[DFT-PBEsol] Sc3As2S, (010) slab, approximately 8 Å thick, with Al on the outermost Sc sites: mean nearest-neighbour distance = 2.576 angstrom, distance between the outermost atomic planes = 5.622 angstrom, minimum distance d_min from a substitution site to any atom in the rest of the slab = 2.499 angstrom
[DFT-HSE06] CaMnF6 in C2/m, (100) surface, 11.7 Å film: largest single-site spin moment (m_max) = 2.642 Bohr magnetons